DFT results

Crystal	Symmetry	Case	Functional	Remark	Result	measured
Sr2CaSnO	P4/mmm	-	r2SCAN	-	cell volume per atom 25.8 Å³/atom	-
C₇H₄BrNS	P2₁, No. 4	at 3 GPa	G0W0+BSE	-	refractive index at 589 nm including excitonic effects 2.095	-
CdMoO₆Sr₂	Fm3̄m, No. 225	-	HSE06	doubtful	directionally averaged hole effective mass (harmonic mean) 0.608 mₑ	-
K2AlGaSe4	C2	C2 order with 33% unlike pairs	PET-OMAD-S (machine-learned potential)	-	total energy with respect to the C2 configuration with 100% unlike-atom pairs -0.028 meV atom⁻¹	-
Bi₂Se₆Sn₃	P3̄1m, No. 162	-	r2SCAN	-	ρ_calc 6.335 g cm⁻³; average nearest-neighbour interatomic distance 2.983 Å; a 7.160 Å; length of lattice vector c 7.368 Å	Bi2Se6Sn3 (orthorhombic): density 6.883 g/cm³ (calculated from X-ray cell)
GeNi₃Pd₂Si₃	Amm2, No. 38	+2.4% [010]/[100] shear strain	TASK	-	theoretical E_gap 0.00 eV	-
MoSe₂	P6̄m2, No. 187	-	HSE06+D3	-	theoretical E_gap 1.55 eV	MoSe2 (2H, P63/mmc): band gap 1.1 eV (indirect)
Cl₆CsNaRbY	F4̄3m, No. 216	-	PBEsol	-	E_f -2.19 eV/atom	-
Cd2ZnS2Se	P3m1	at 4.5 GPa	WC	-	directionally averaged hole effective mass (harmonic mean) 0.254 mₑ	-
GeC	P3m1	at 10 GPa	r2SCAN	-	cell volume per atom 11.4 Å³/atom	-
Cl₄FrK₂Rb	P2/m, No. 10	-	SCAN+rVV10	-	theoretical Eg (direct) 5.241 eV	-
Ag₂BaGeS₃Se	P2₁, No. 4	-	B1WC	-	theoretical Eg (direct) 1.517 eV	-
BaAl2GeO6	R-3	-	HSE06	-	electron effective mass 0.54 mₑ	-
HgZnSeTe	Pmn21	-	PET-OMAD-S (machine-learned potential)	-	E_f -0.34 eV/atom	-
BiCa₂IrO₆	R3̄, No. 148	-	r2SCAN	-	cell volume per atom 13.4 Å³/atom	-
Ag₇Cu	I4/mmm, No. 139	-	r2SCAN	-	frequency of the lowest Γ-point optical mode (negative values denote imaginary frequencies) 78.71 cm-1	-
Al₄As₄InSb	R3m, No. 160	-	HSE06	-	theoretical Eg (direct) 1.317 eV; directionally averaged hole effective mass (harmonic mean) 0.264 mₑ	-
Ta11Cr	Cmmm	+2.4% biaxial strain in the (001) plane, other dimensions held	r2SCAN	-	average nearest-neighbour interatomic distance 2.830 Å; shortest center-to-vertex distance in the Cr coordination polyhedron 2.780 Å; largest Cr–ligand distance in the first coordination shell 2.843 Å	-
Mn2Rh3As	P-3m1	-	r2SCAN	-	cell volume per atom 14.3 Å³/atom	-
GeIn₅S₄	I4/m, No. 87	-	r2SCAN	-	E_f -0.49 eV/atom	-
GeMn₄Si₃Sr₂	Amm2, No. 38	at 6 GPa	PBEsol	-	net magnetization 0.73 μ_B/atom	-
BHf₄N₃	Pm3̄m, No. 221	-	LDA	-	DOS near EF (about ±0.2 eV) 0.284 states/eV per atom	-
Ba4Cu2Au	P1	P1 order	r2SCAN	-	ρ_calc 5.306 g cm⁻³; average nearest-neighbour interatomic distance 2.928 Å; a 8.090 Å; b lattice parameter 8.365 Å; length of lattice vector c 9.644 Å	-
Ba₂IKO₆	R3̄, No. 148	-0.8% [112̄0] uniaxial strain	vdW-DF-cx	doubtful: the cells may differ in a second way, such as a distortion that only some of them made, so their differences needn't come from the stated change	directionally averaged hole effective mass (harmonic mean) 2.286 mₑ	-
BiLa₃LuSb₃	Amm2, No. 38	-	LAK	doubtful: it includes the strain energy of another functional's geometry	E_f -1.21 eV/atom	-
Ag₃Ta₅	C2/m, No. 12	constrained to the Mo₅Ag₃ lattice	r2SCAN	-	average nearest-neighbour interatomic distance 2.645 Å	-
Mg3PdAu5Zn3	Imm2	-	v2-sregTM	-	DOS near EF (about ±0.4 eV) 0.262 states/eV per atom	-
Co₂La₂Pb	R3̄m, No. 166	constrained to the La₂Co₂Ge lattice	r2SCAN+rVV10	-	DOS near EF (about ±0.2 eV) 0.840 states/eV per atom	-
Hf₃In₃V₂	Immm, No. 71	-	r2SCAN	-	θD^el 229.9 K	-
Ag₄BiSn	F4̄3m, No. 216	-	r2SCAN	-	E_f 0.12 eV/atom	-
Be₂Mg₃Se₂Te₃	R3m, No. 160	-	HSEsol	-	theoretical Eg (direct) 2.177 eV	-
Pt2AuAl	P4/mmm	-	MS1	-	DOS near EF (about ±0.2 eV) 0.272 states/eV per atom	-